Simulation summary

| compound | symmetry | system | theory | remark | result |
|---|---|---|---|---|---|
| gaseous MgH(tBu) | - | name: (tert-butyl)hydridomagnesium | binary-encounter-Bethe (BEB) theory on Hartree-Fock orbitals with an ωB97M-V threshold | not checked against measurements | total electron-impact ionization cross section at 50 eV 14.3 Å²; total electron-impact ionization cross section at 70 eV 14.7 Å²; total electron-impact ionization cross section at 100 eV 13.9 Å²; total electron-impact ionization cross section at 200 eV 10.7 Å²; total electron-impact ionization cross section at 500 eV 6.08 Å²; total electron-impact ionization cross section at 1000 eV 3.65 Å² |
| low-density a-InGaZnO4 (ρ = 4.75 g/cm³) | - | In atom (with a share of the trapped electrons; neighbours O at 2.15, 2.22 and 2.36 Å; nearest metal Zn at 2.72 Å; 3.9 Å from the defect) at interstitial H (charge -1; as a hydroxyl; nearest metals Zn at 2.5 Å, Zn at 2.5 Å, Zn at 3.2 Å, Ga at 3.6 Å and In at 3.6 Å) | LAK on r²SCAN geometries | such values missed their lab check, which had only other elements; a learned potential made the glass; metals trap two of the electrons, and in HSE06 such forms are almost never as stable as charge +1 | QCC C_Q for In-115 -358 MHz; electric-field-gradient (EFG) asymmetry η 0.50 |
| polar orthorhombic (Pca21) HfO2 with Ba on 3.12% of the cation sites and compensating vacancies on 1.56% of the O sites | - | (111) film at +2% biaxial strain, one quasi-random Hf31BaO63 cell, uniform polarization reversal with the polar and spacer layers swapping roles | r²SCAN+rVV10 | this method missed its lab check; real films switch at far lower fields | E_c,int from the path's maximum slope, forward direction 12.7 MV/cm; homogeneous-switching coercive field from the path's steepest slope, backward 12.0 MV/cm |
| anatase TiO2:Pb (2 Pb replacing Ti, 2 O vacancies, 8-formula-unit cell) | - | most stable arrangement identified, cell fully relaxed at 0 GPa | GGA-PBEsol | the same calculation in r2SCAN+rVV10 missed its lab check; the rutile cell is probably only metastable; the rutile cell is partly reconstructed; the anatase cell is probably only metastable; these methods wrongly put other TiO2 phases below rutile | energy relative to rutile -140.0 meV per formula unit |
| amorphous In-Zn oxide (In:Zn = 1:1) | - | Zn atom (bonded to 4 O; 3.24 Å from the defect) at an O vacancy (charge +2; the missing O was bonded to 1 In and 3 Zn; nearest metals Zn at 1.9 Å, In at 2.1 Å, Zn at 2.2 Å, Zn at 3.1 Å and Zn at 3.2 Å) | r²SCAN | not checked against measurements; a learned potential made the glass; without the cell's charged background, about 0.2 eV higher per unit of positive charge; with the core hole its sign may differ | Zn 1s binding energy shift in the initial-state approximation, relative to the Zn mean in the pristine film 0.21 eV; Zn 1s BE shift (initial state only, same atom, defective minus pristine) -0.03 eV |
| Al3Ni5 | Cmmm, no. 65 | nickel-on-aluminum antisite defect, 4-fold site of point symmetry m2m, a axis shorter than b axis | PBEsol + dilute-defect thermodynamics with r²SCAN vibrations | not checked against measurements | log10 of the equilibrium defect concentration per lattice site at 400 °C in the stoichiometric crystal -8.0; lg c_d at thermal equilibrium, 400 °C, +0.2 at.% Al off stoichiometry, c_d per lattice site -9.3; lg c_d at thermal equilibrium, 400 °C, +0.2 at.% Ni off stoichiometry, c_d per lattice site -6.7 |
| a free-standing (001) film of 6 cation layers cut from polar orthorhombic (Pca21) HfO2 | - | polar axis c, with 1 × (OH⁻ added on the positive face and H⁺ added on the negative face) per 26 Å² cell | r²SCAN+rVV10 | not checked against measurements; sensitive to the arrangement of H; the k-mesh can miss a band edge | ionization potential (IP) on the positive-polarization side 6.49 eV; IE of the P⁻ face 6.39 eV; electron affinity of the positive polar surface 2.52 eV; depth of the conduction band minimum below the vacuum level of the negative polar face 2.41 eV; calculated energy gap (counting any surface states) 3.98 eV |
| wurtzite AlN doped with O (6.25% of anion sites), charge-compensated by cation vacancies (2.08% of cation sites) | - | mechanically free, Al47N45O3 cell, lowest of the unconstrained pathways found for reversing the polarization of 48 formula units | HSE06 on r²SCAN+rVV10 geometries | - | calculated energy gap (at the transition state) 4.83 eV |
| gaseous acac | - | name: the neutral radical of the acetylacetonato ligand | ωB97X-D3(BJ) | - | ZPE 2.982 eV |
| threefold-coordinated C atom with one dangling bond and three Si neighbours, near the interface between Al2O3 and 4H-SiC(0001) | - | 1.0 Å into the 4H-SiC from interface 2, the C face, (000-1), of 4H-SiC against Al2O3, total charge 0, reaction: C-H → bare C + H in a nearby bond | HISS + transition-state theory with a kT/h prefactor | one path at one site in one model; the atom ends bonded to another, not bare; the bonds that change differ from those named; the products have a lower arrangement; the same calculation in HSE06 missed its lab check | common logarithm of the zero-point-corrected back-reaction rate in s⁻¹ at 125 °C -5.6; common logarithm of the zero-point-corrected back-reaction rate in s⁻¹ at 400 °C 2.2 |
| H interstitial in amorphous In-Ga-Zn-O (In:Ga:Zn = 5:1:3) | - | charge state +1, H forms a hydroxyl on an O with three In neighbours (2.21, 2.25, 2.37 Å), nearest other O 1.63 Å from H | r²SCAN | a learned potential made the glass; this method's wavenumbers just missed their lab check | O-H stretching mode frequency (harmonic) 3003 1/cm; d(O–H) 1.000 Å; Bader charge of H 0.61 e |
| Al0.67Sc0.33N (wurtzite), Zn content 4.17% and Ti content 4.17% of cation sites | - | 0 GPa, Al28Sc16Ti2Zn2N48 quasirandom supercell, single configuration | r²SCAN+rVV10 | - | static k value perpendicular to the c-axis at fixed strain 9.87; ε_∥(0) for E ∥ c at fixed strain 14.11 |
| amorphous In-Ga-Zn-O (In:Ga:Zn = 1:2:1) | - | O atom (bonded to 3 In and 1 Ga at 1.89 to 2.37 Å), melt-quench model no. 1, without defects | r²SCAN | such values missed their lab check; a learned potential made the glass | ¹⁷O quadrupole coupling constant (C_Q) 4.71 MHz; electric-field-gradient (EFG) asymmetry η 0.66 |
| H-capped GaP(001)-2×2 | - | neutral Al atom on Ga's site, one H per dimer, 1.18 nm² cell | rev-vdW-DF2//r²SCAN+rVV10 | r2SCAN+rVV10 missed its lab check | segregation energy from the tenth atomic layer to the second atomic layer (negative if favourable) 0.05 eV; segregation energy from the tenth atomic layer to the fourth atomic layer (negative if favourable) 0.00 eV; segregation energy from the tenth atomic layer to the sixth atomic layer (negative if favourable) 0.00 eV; segregation energy from the tenth atomic layer to the eighth atomic layer (negative if favourable) 0.00 eV |
| amorphous Si3N4, surface groups: 4.3 NH2/nm² + 4.3 NH/nm² | - | reaction [C2H2N3]* + HfCl4 → Cl* + [C2H2N3]HfCl3 at a full inhibitor layer of 1,2,4-triazole (bound by triazole + NH2* → C2H2N3* + NH3; 3.4 per nm²), 1.16 nm² surface unit cell, gas-phase pressure of 10 Pa | transition-state theory on HSE06-D3(BJ)//r²SCAN+rVV10 | not checked against measurements; its edge-sharing tetrahedra may be unusually reactive; one patch of a glass that a learned potential made; the slab has a lower form; with estimated vibrations | decadic logarithm of the rate coefficient in s⁻¹ for reaction out of the adsorbed state at 250 °C -9.2 |
| rutile GeO2 | P42/mnm | interstitial N, in the lowest form on its migration path | GGA-PBEsol | not checked against measurements | lowest principal value of the elastic dipole tensor for q = +1, E_F = E_VBM (positive = expansive) 3.2 eV; intermediate principal component of the defect elastic dipole in charge state +1, Fermi energy at the valence-band maximum, positive for a defect that expands the host 19.4 eV; largest eigenvalue of the defect force-dipole tensor at charge +1, with the Fermi level at the valence band edge (positive when the defect expands the lattice) 31.3 eV |
| Si–Si bond-breaking reaction between water and SiH(GeH3)(SiH3)-SiH3 (a cluster representing SiGe) under aqueous conditions | - | microsolvated by 3 additional waters, in pure water, direct adduct-free channel | ωB97M-V/SMD//B3LYP-D4 | this method missed its lab check; the change with temperature is unreliable | ΔG‡(80 °C, largest rise from reactants or any earlier minimum) 152.0 kJ/mol; log10(k_Eyring/s⁻¹) per bond at 80 °C in pure water -9.6; ΔG‡(160 °C, largest rise from reactants or any earlier minimum) 165.0 kJ/mol; log10(k_Eyring/s⁻¹) per bond at 160 °C in pure water -6.9 |
| HfSiO4 | I41/amd | In on Si's site, in the growth that favours it most, with chemical potentials relative to the elements of -2.98 eV for In and -7.1 eV for Si | r²SCAN with HSE06 band edges + a polaron self-interaction correction | not converged with the cell's size; not checked against measurements | charge-state 0 formation energy (E_F at the VB maximum) 4.63 eV |
| gaseous Ru(NMe2) | - | name: (dimethylamido)ruthenium | ωB97M-V without VV10//ωB97X-D3(BJ) | - | dipole moment μ 1.29 D |
| crystalline InAs (F-43m) containing 6.25 Y_In impurities per hundred In sites (1.1×10²¹ cm⁻³) | - | neutral dopant repeated periodically, cell clamped at the dopant-free r2SCAN+rVV10 lattice, SO coupling ignored | LAK on r²SCAN geometries | not checked against measurements | electron–dopant scattering potential (rms matrix element × cell volume) for states 1.03 Å⁻¹ apart and 1.19 eV from the band edge 96 eV Å³ |
| amorphous In-Ga-Zn-O (In:Ga:Zn = 1:4:1) | - | O vacancy (charge +1; the missing O was bonded to 1 In, 2 Ga and 1 Zn; nearest metals In at 2.1 Å, Ga at 2.4 Å, Zn at 2.6 Å, Ga at 2.8 Å and Zn at 3.2 Å) | r²SCAN | not checked against measurements; a learned potential made the glass; this form is never the stable one in HSE06 | rms width of the whole ESR spectrum from In, Ga and H hyperfine coupling 374.1 mT; standard deviation of the full EPR spectrum due to In, Ga and H hyperfine splittings excluding the largest-contributing nucleus 20.0 mT; participation ratio P of the spin distribution (~170-atom cell, whole cell = 1) 0.039 |
| the reaction Ti(C6H6)2(g) + 2 SiH2I2(g) → TiSi2(s) + 2 C6H6(g) + 4 HI(g) | - | - | r²SCAN+rVV10//rev-vdW-DF2 | this method missed its lab check, putting depositions too far uphill | ΔE_rxn (electronic) 1.00 eV; reaction Gibbs energy at 200 °C with all gaseous species at partial pressures of 1 bar -0.87 eV; reaction Gibbs energy at 300 °C with all gaseous species at partial pressures of 1 bar -1.23 eV; reaction Gibbs energy at 400 °C with all gaseous species at partial pressures of 1 bar -1.59 eV |
| ZnO (wurtzite), Li content 8.33% and In content 8.33% of cation sites | - | 0 GPa, Zn40Li4In4O48 quasirandom supercell, single configuration | r²SCAN+rVV10 | - | average effective coordination number of Zn 3.9; average bond length of Zn 1.966 Å; average effective coordination number of Li 3.8; average bond length of Li 1.966 Å; average effective coordination number of In 4.1; average bond length of In 2.068 Å |
| wurtzite AlN with Ca on 16.7% of the cation sites and Zr on 16.7% of the cation sites | - | stress-free, one quasi-random Al32Ca8Zr8N48 cell, uniform polarization reversal through the layered hexagonal structure | r²SCAN | the same calculation in r2SCAN+rVV10 missed its lab check; real films switch at far lower fields | E_c,int from the path's maximum slope, forward direction 21.7 MV/cm; homogeneous-switching coercive field from the path's steepest slope, backward 20.7 MV/cm |
| gaseous In(MeCp)Me | - | name: methyl(methylcyclopentadienyl)indium | ωB97M-V//ωB97X-D3(BJ) | - | C(2p) character of the hole left by vertical ionisation 41 %; In(5s) character of the hole left by vertical ionisation 34 %; In(5p) character of the hole left by vertical ionisation 17 %; rms radius of the hole orbital for vertical ionization 2.3 Å |
| surface reaction CHCCH_ads → CHCC_ads + H_ads on single-crystal Mo(321) | - | - | rev-vdW-DF2 | - | r(C···H) of the scissile bond in the transition structure 1.54 Å; absolute value of the transition-state imaginary frequency, frozen slab 1016 1/cm; Q_ads^TS (Bader, net) -1.65 e; ZPE(TS) − ZPE(reactant state) -0.13 eV |
| LiSrGe2 | Pnma | r2SCAN structure, axes b < a < c | PBEsol + Boltzmann transport with a constant mean free path | the same calculation in r2SCAN missed its lab check; a component's sign depends on the scattering that is assumed; so anisotropic that a polycrystal's value can lie far from the mean | initial slope dρ_H/dB of the ordinary Hall resistivity for B ∥ a at 295 K (negative if electron-like) -5.99 ×10⁻¹⁰ m³/C; ordinary Hall coefficient for B ∥ b and ω_cτ ≪ 1 at 295 K (R_H < 0 for electrons) -10.3 ×10⁻¹⁰ m³/C; low-field ordinary Hall coeff. (295 K, B ∥ c, n-type negative) -1.56 ×10⁻¹⁰ m³/C; ordinary ⟨R_H⟩ (295 K, B → 0, orientation average) -5.96 ×10⁻¹⁰ m³/C |
| an isolated pair of neutral In and Ta atoms | - | lowest electronic state found, the interaction energy over the bare nuclei's repulsion | scalar-relativistic r²SCAN | not checked against measurements; lacks spin-orbit coupling, which matters here | screening function of the repulsive pair potential at 1.8 Å 0.000321; screening function of the repulsive pair potential at 2 Å 0.000127; screening function of the repulsive pair potential at 2.2 Å 8.62e-06; screening function of the repulsive pair potential at 2.4 Å -5.39e-05; screening function of the repulsive pair potential at 2.6 Å -8.74e-05 |
| polar o-ZrO2 with 3.12% of the cations replaced by Mg and 1.56% of the O sites left vacant as compensation | - | (111) film, +2% biaxial strain, one Zr31MgO63 SQS | r²SCAN | not checked against measurements | ⟨ε^S⟩, static relative permittivity 28.8; clamped out-of-plane dielectric constant of the film (static) 27.7; average high-frequency dielectric constant ε_∞ 4.94; static dielectric constant along the long a axis at fixed strain 22.3; static dielectric constant along b at fixed strain 31.3; static dielectric tensor component ε_33 at fixed strain, with 3 along the polar axis c 32.8 |
| amorphous In-Ga-Zn-O (In:Ga:Zn = 2:2:1) | - | Ga atom (bonded to 4 O; 2.39 Å from the defect) at interstitial H (charge -1; as a hydroxyl; nearest metals Zn at 2.3 Å, Ga at 2.4 Å, Ga at 2.4 Å, In at 2.8 Å and In at 2.9 Å) | r²SCAN | such values missed their lab check; a learned potential made the glass; it may ionize in a larger cell; metals trap two of the electrons, and in HSE06 such forms are almost never as stable as charge +1 | ⁷¹Ga NMR quadrupolar coupling parameter C_Q -16.6 MHz; electric-field-gradient (EFG) asymmetry η 0.54 |
| gas-phase dissociative electron attachment e⁻ + SeMeBr → SeMe + Br⁻ | - | - | ωB97M-V//ωB97X-D3(BJ) | not checked against measurements | reaction threshold energy from thermochemistry at 0 K -1.15 eV |
| AsClBr + Cl⁺ + 2e⁻ channel in the electron ionization of gas-phase AsCl2Br | - | - | PBE0-D3(BJ)//ωB97X-D3(BJ) | not checked against measurements | reaction threshold energy from thermochemistry at 0 K 16.10 eV |